Simulation summary

8H-ZnS (space group P63mc), I substituting for S (site 4 of 4), 3.12% I; HSE06; computed energy separation between the highest filled and lowest empty states 0.000 eV